DFT results

Formula  Space group  Case  Theory  Result
ruthenium gallium germanide (Ru₂Ga₂Ge)  P-3m1  -  GGA-PBEsol  ρλ figure of merit for basal-plane transport 10.33 10⁻¹⁶ Ω m²; c-axis resistivity scaling figure of merit (ρ0λ) 13.04 10⁻¹⁶ Ω m²; Poisson's ratio (Hill) 0.353; longitudinal sound velocity vl (polycrystalline) 5.260 km/s; transverse wave speed cT in a polycrystalline solid 2.510 km/s; Debye temperature (elastic) 338.2 K
Nb  -  +0.75% uniaxial strain along [001]  r²SCAN  ρλ figure of merit for basal-plane transport 3.955 10⁻¹⁶ Ω m²; c-axis resistivity scaling figure of merit (ρ0λ) 3.993 10⁻¹⁶ Ω m²; E_strained − E_unstrained 0.617 meV per atom; uniaxial stress σ (positive in tension) 1.233 GPa